First-principles data

aluminum nitride (AlN), nitrogen-site silicon, charge +1, 2 unpaired electrons, no free-carrier scattering, 1e20 defects/cm³, averaged over directions | PBEsol (partly with r2SCAN force constants) + T-matrix and Boltzmann transport (remark: the same calculation in r2SCAN missed its lab check on dopants that give free carriers; the defect's scattering is probably a little low; leaves out scattering by the defect's spin or reorientation; from a small supercell, whose images affect the defect strongly; sensitive to a small gap between the defect's levels) | κ_lat at 300 K with the defect modeled as a pure force-constant perturbation 70.5 W/m-K
zinc indium gallium oxide (ZnInGaO4) (R3m, rhombohedral), oxygen-site silicon, ordered model, (1 Zn + 3 In)-coordinated O site, charge +4, Si relaxed off the site, like an interstitial beside a vacancy, no free-carrier scattering, averaged over directions | r2SCAN + T-matrix and Boltzmann transport (remark: this method missed its lab check on dopants that give free carriers; the defect's scattering is probably a little low; the real, disordered material conducts heat much less well; rough, as an atom is too loosely held to be harmonic) | lattice heat conductivity for 1 × 10¹⁷ defects per cubic centimetre at 300 K 23.9 W/m-K | lattice thermal conductivity at 300 K for a defect concentration of 1 × 10¹⁸ cm⁻³ 23.4 W/m-K | phonon contribution to the thermal conductivity at 300 K with 1 × 10¹⁹ defects per cm³ 19.9 W/m-K | κL at 300 K with 1 × 10²⁰ defects/cm³ 11.3 W/m-K
zinc oxide (ZnO), zinc-site gold, charge +1, Au relaxed off the site, no free-carrier scattering, 1e20 defects/cm³, averaged over directions | PBEsol (partly with r2SCAN force constants) + T-matrix and Boltzmann transport (remark: the same calculation in r2SCAN missed its lab check on dopants that give free carriers; the defect's scattering is probably a little low; sensitive to a small gap between the defect's levels) | κ_lat at 300 K with the defect modeled as a pure force-constant perturbation 35.6 W/m-K
4H-SiC (P63mc, hexagonal), carbon-site aluminum, 4H polytype, hexagonal (h) C site, charge +3, 2 unpaired electrons, Al relaxed off the site, like an interstitial beside a vacancy, no free-carrier scattering, 1e20 defects/cm³, averaged over directions | PBEsol (partly with r2SCAN force constants) + T-matrix and Boltzmann transport (remark: the same calculation in r2SCAN missed its lab check on dopants that give free carriers; the defect's scattering is probably a little low; leaves out scattering by the defect's spin or reorientation; from a small supercell, whose images affect the defect strongly) | κ_lat at 300 K with the defect modeled as a pure force-constant perturbation 125 W/m-K
α-Ga2O3 (R-3c, rhombohedral), oxygen-site carbon, charge -1, 1 unpaired electron, no free-carrier scattering, 1e20 defects/cm³, averaged over directions | PBEsol (partly with r2SCAN force constants) + T-matrix and Boltzmann transport (remark: the same calculation in r2SCAN missed its lab check on dopants that give free carriers; the defect's scattering is probably a little low; leaves out scattering by the defect's spin or reorientation; the change in the bonds probably reaches beyond the atoms calculated) | phonon thermal conductivity at 300 K with mean free paths limited to 20 nm by boundary scattering 5.46 W/m-K | phonon thermal conductivity at 300 K with mean free paths limited to 100 nm by boundary scattering 8.32 W/m-K | phonon thermal conductivity at 300 K with mean free paths limited to 1000 nm by boundary scattering 12.2 W/m-K